hydroxylated α-cristobalite SiO₂(101) (single silanols, 4.9 OH/nm²), band of the bend of OH bonded to Hf and Ta (mixed with the Hf-O stretch of O bonded to Hf and Ta; the lower in wavenumber of 2 such; one mode per cell) at the reacting site after the step Ta-O-H* + HfCl4 → Ta-O-HfCl3* + HCl (earlier: TaCl5 binds at O-H and loses Cl as HCl, then H2O replaces the grafted group's Cl with OH, releasing HCl (four times)), 1.6 nm² cell / rev-vdW-DF2 (remark: not checked against measurements; the product may have lower forms) / integrated IR absorption intensity per cell, polarised along the surface normal 25 km/mol